First-principles data

Calculations on a Zn atom (bonded to 4 O; 3.96 Å from the defect) at an O vacancy holding one H (charge +1; as H on metal; the missing O was bonded to 2 Ga and 1 Zn; nearest metals Ga at 1.7 Å, Zn at 1.8 Å, Ga at 2.8 Å, Zn at 3.4 Å and Ga at 3.7 Å) in amorphous InGaZnO4 of low density (5.24 g/cm³) with r²SCAN (remark: such values missed their lab check; a learned potential made the glass; the structure isn't a minimum in HSE06; includes a lasting rearrangement of the glass) yield an electric quadrupole interaction constant C_Q(⁶⁷Zn) of 21.8 MHz and an EFG asymmetry parameter η of 0.69.